DFT results

We ran dielectric-dependent PBE0 on amorphous Al₀.₇Ta₀.₃O₁.₅₄N₀.₁₇ deposited on 4H-SiC (remark: a learned potential made the glass) and found that its theoretical forbidden gap width of the dielectric is 6.075 eV.